Simulation summary

Q: What does transition-state theory on HSE06-D3(BJ)//r2SCAN+rVV10 give for the reaction O-H* + BMe3 → O-BMe2* + CH4 (first ligand exchange) on OH-terminated α-cristobalite SiO2(101) with 4.9 OH nm⁻² as single silanols (1.63 nm² supercell) (remark: r2SCAN+rVV10 missed its lab check on barriers)?
A: The log_10 r for barrier crossing from the gas phase (r in s⁻¹ per unoccupied site, p = 1 Torr, T = 100 °C) is -7.2, the log_10 r for barrier crossing from the gas phase (r in s⁻¹ per unoccupied site, p = 1 Torr, T = 200 °C) is -5.7, the log_10 r for barrier crossing from the gas phase (r in s⁻¹ per unoccupied site, p = 1 Torr, T = 300 °C) is -4.6, the log_10 r for barrier crossing from the gas phase (r in s⁻¹ per unoccupied site, p = 1 Torr, T = 400 °C) is -3.9, the log10(k/s⁻¹) from the adsorbed state at 100 °C is -0.5 and the log10(k/s⁻¹) from the adsorbed state at 200 °C is 1.9.

Task: estimate the transition-state theory on RPBE//r2SCAN+rVV10 result for the reaction Si2H6(g) → SiH3* + SiH3* (dissociative adsorption) at the two atoms of one dimer (bare Si and bare Si) on Si(001)-(2×1):H surface, apart from the reacting sites (2.36 nm² surface cell) (remark: r2SCAN+rVV10 missed its lab check on barriers).
Answer: lg(r/s⁻¹) per free surface site, gas → TS, 1 Torr, 400 °C -2.9, lg(r/s⁻¹) per free surface site, gas → TS, 1 Torr, 600 °C -1.7, lg(r/s⁻¹) per free surface site, gas → TS, 1 Torr, 800 °C -0.8 and lg(r/s⁻¹) per free surface site, gas → TS, 1 Torr, 1000 °C -0.2

Task: estimate the transition-state theory on ωB97M-V//r2SCAN+rVV10 with a CCSD(T) cluster correction result for the reaction Si2H6(g) + H* → SiH3* + SiH4(g) (exchange with a surface group; the two bonds swap partners) at a surface Ge atom next to Ge on H-covered Si(001)-2×1 (2.36 nm² cell) (remark: not checked against measurements).
Answer: lg(r/s⁻¹) per free surface site, gas → TS, 1 Torr, 400 °C -13.1, lg(r/s⁻¹) per free surface site, gas → TS, 1 Torr, 600 °C -9.4, lg(r/s⁻¹) per free surface site, gas → TS, 1 Torr, 800 °C -7.0, lg(r/s⁻¹) per free surface site, gas → TS, 1 Torr, 1000 °C -5.3, log10(k/s⁻¹) from the adsorbed state at 400 °C -5.7 and log10(k/s⁻¹) from the adsorbed state at 600 °C -1.3